DFT results

Calculations on a neutral Al vacancy in YSc2AlO6 in R3 (40-atom cell) with GGA-PBEsol yield a total magnetic moment per cell of 3 μB and a maximum site-projected spin moment of 0.412 μB.

Calculations on a substitutional sulfur impurity at the chlorine site (12-fold site) in Ba2SrCl6 in P-62m, no. 189 (1 in 36) with r²SCAN yield a total magnetic moment per cell of 1 μB and a maximum site-projected spin moment of 0.773 μB.

Calculations on Ni3Au in I4/mmm, no. 139 with HSE (remark: doubtful: the run may have ended in a false, metastable or unconverged electronic or spin state) yield a total magnetic moment per cell of 12.66 μB and a maximum site-projected spin moment of 1.040 μB.

With r2SCAN+D3(BJ), we obtain for a substitutional hafnium impurity at the cadmium site in cubic cadmium monosulfide in F-43m, no. 216 (1 in 16) (remark: doubtful: the moment doesn't fit the electron count, so bands are partly filled on this k-mesh) a total magnetic moment per cell of 1.037 μB and a maximum site-projected spin moment of 0.404 μB.

Calculations on a substitutional iridium impurity at the ruthenium site in Ba3SrRu2O9 in P-3m1, no. 164 (1 in 6) with HSE (remark: doubtful) yield a total magnetic moment per cell of 13 μB and a maximum site-projected spin moment of 2.094 μB.

Calculations on a substitutional bismuth impurity at the tellurium site in Li8N2Te in I41md, no. 109 (1 in 4) with HSE (remark: doubtful) yield a total magnetic moment per cell of 1 μB.

With GGA-PBEsol, we obtain for the neutral silicon vacancy in triiron silicide in P4/mmm, no. 123 (32-atom cell) (remark: doubtful) a total magnetic moment per cell of 32.93 μB.

Calculations on C substituting for O (4-fold site) in high-pressure clinoenstatite (MgSiO3) in C2/c (4.17% C) with AM05 yield a total magnetic moment per cell of 2 μB and a maximum site-projected spin moment of 1.266 μB.

Calculations on a substitutional boron impurity at the nitrogen site in Cr3PtN in Pm-3m, no. 221 (1 in 8) with GGA-PBEsol (remark: doubtful: the cells may be in different spin or electronic states, so their differences needn't come from the stated change) yield a total magnetic moment per cell of 0.204 μB.

With GGA-PBEsol, we obtain for K substituting for Ca in Ca4Bi6O13 in Pm (1 in 8) a total magnetic moment per cell of 1 μB and a maximum site-projected spin moment of 0.191 μB.

With r2SCAN+rVV10, we obtain for a neutral O vacancy (site 4 of 4) in Na2SVO4F3 in P-1 (44-atom cell) a total magnetic moment per cell of 8 μB and a maximum site-projected spin moment of 1.632 μB.

With DFT-LDA, we obtain for F substituting for O (next to 2 Ti) in Pb2ZrTiO6 in Pmm2 (16.7% F) a total magnetic moment per cell of 0.941 μB and a maximum site-projected spin moment of 0.681 μB.

With DFT-LDA, we obtain for Rh substituting for Cu in Cu2ZnSnSe4 in I-42m (1 in 8) (remark: doubtful: the moment doesn't fit the electron count, so bands are partly filled on this k-mesh) a total magnetic moment per cell of 0.948 μB and a maximum site-projected spin moment of 0.504 μB.

Calculations on Li substituting for Mg in Ba2MgIrO6 in Fm-3m (1 in 4) with HSE (remark: not the ground state; doubtful: the cells may be in different spin or electronic states, so their differences needn't come from the stated change) yield a total magnetic moment per cell of 5 μB.

With rVV10, we obtain for the neutral sulfur vacancy (site 5 of 5) in ordered HfSnS2.5Se1.5 in P3m1, no. 156 (48-atom cell) (remark: doubtful: the moment doesn't fit the electron count, so bands are partly filled on this k-mesh) a total magnetic moment per cell of 1.149 μB and a maximum site-projected spin moment of 0.128 μB.

Calculations on Hf substituting for Ta in Ba4Ta2O9 in P63/m (1 in 4) with GGA-PBEsol yield a total magnetic moment per cell of 1 μB and a maximum site-projected spin moment of 0.143 μB.

With DFT-LDA, we obtain for a substitutional gallium impurity at the cadmium site (site 1 of 2) in ordered Mg0.25Cd0.75Te in Pmm2, no. 25 (1 in 12) (remark: doubtful) a total magnetic moment per cell of 0.492 μB and a maximum site-projected spin moment of 0.112 μB.

Calculations on a substitutional silver impurity at the silicon site (site 1 of 2) in 4H-carborundum in P63mc, no. 186 (6.25% Ag) with MS2 (remark: doubtful) yield a total magnetic moment per cell of 1.058 μB.

Calculations on the neutral sulfur vacancy in CaMnOS in Cmc21, no. 36 (32-atom cell) with r²SCAN (remark: not the ground state) yield a total magnetic moment per cell of 40 μB and a maximum site-projected spin moment of 4.108 μB.

Calculations on a substitutional platinum impurity at the zinc site (site 1 of 3) in 6H-zinc monosulfide (4.17% Pt) with GGA-PBEsol (remark: doubtful) yield a total magnetic moment per cell of 0.222 μB and a maximum site-projected spin moment of 0.087 μB.

With r²SCAN, we obtain for a substitutional hafnium impurity at the tin site in rock-salt stannous selenide (3.7% Hf) (remark: doubtful) a total magnetic moment per cell of 0.041 μB.

With r²SCAN, we obtain for Nb substituting for Al in γ′-Ni3Al in Pm-3m (1 in 8) (remark: doubtful) a total magnetic moment per cell of 5.33 μB.

With r2SCAN+D3(BJ)-ATM, we obtain for the neutral sodium vacancy in ordered Rb0.5Na0.5MgBi in P4mm, no. 99 (24-atom cell) (remark: doubtful) a total magnetic moment per cell of 0.001 μB and a maximum site-projected spin moment of 0.000 μB.

With GGA-PBEsol, we obtain for a substitutional gadolinium impurity at the yttrium site (14-fold site) in Y3CTe in Cmcm, no. 63 (1 in 18) (remark: doubtful) a total magnetic moment per cell of 7.738 μB.

With GGA-PBEsol, we obtain for a substitutional ruthenium impurity at the niobium site in NbVO5 in Pnma, no. 62 (1 in 4) (remark: doubtful: the moment doesn't fit the electron count, so bands are partly filled on this k-mesh) a total magnetic moment per cell of 2.5 μB and a maximum site-projected spin moment of 1.155 μB.

Calculations on Hf substituting for Ga in β-GaS in P63/mmc (1 in 16) with rVV10 (remark: doubtful: the moment doesn't fit the electron count, so bands are partly filled on this k-mesh) yield a total magnetic moment per cell of 0.830 μB and a maximum site-projected spin moment of 0.210 μB.

Calculations on a substitutional silicon impurity at the phosphorus site (site 3 of 3) in Ga2Al4P3As3 in Cm, no. 8 (1 in 6) with HSE (remark: doubtful) yield a total magnetic moment per cell of 0.500 μB and a maximum site-projected spin moment of 0.059 μB.

Calculations on a substitutional chlorine impurity at the oxygen site (3-fold site) in divanadium pentoxide in C2/m, no. 12 (1 in 20) with GGA-PBEsol yield a total magnetic moment per cell of 1 μB and a maximum site-projected spin moment of 0.161 μB.

With vdW-DF2, we obtain for the neutral nickel vacancy in CoFeNiO4 in Imma, no. 74 (28-atom cell) (remark: doubtful: the moment doesn't fit the electron count, so bands are partly filled on this k-mesh) a total magnetic moment per cell of 13.87 μB and a maximum site-projected spin moment of 3.469 μB.

With r²SCAN, we obtain for the neutral sodium vacancy (site 2 of 3) in Na3MoO3F3 in R3, no. 146 (30-atom cell) a total magnetic moment per cell of 1 μB and a maximum site-projected spin moment of 0.170 μB.

With r²SCAN, we obtain for the neutral oxygen vacancy (site 3 of 3) in Hf3VO8 in C2/m, no. 12 (36-atom cell) a total magnetic moment per cell of 5 μB and a maximum site-projected spin moment of 1.558 μB.

Calculations on a neutral copper antisite on the lithium site in LiSr2CuO4 in P4/mmm, no. 123 (32-atom cell) with mBJ (remark: doubtful) yield a total magnetic moment per cell of 0.000 μB and a maximum site-projected spin moment of 0.558 μB.